{"compound": "bare cubic TaN(100), distorted versus amorphous SiO2 with 4.1 OH per nm²", "system": "initial uptake of Hf(NO3)4 with no inhibitor, precursor at 10 Pa", "method": "transition-state theory on optB88-vdW//r²SCAN+rVV10 (no better than guessing on published processes)", "remark": "r2SCAN+rVV10 missed its lab check on sticking probabilities; first steps on ideal surfaces, not a film's selectivity; one patch of a glass that a learned potential made; the limits are for a further step that takes 1 s or no time; the slab has a lower form; this approach missed its lab check on selectivity; uptake on TaN(100) may be too high", "lower bound on log10 of the TaN(100):SiO₂ uptake-rate ratio at 150 °C": 0.0, "upper limit of lg(R_TaN(100)/R_SiO₂) at T = 150 °C": 1.5}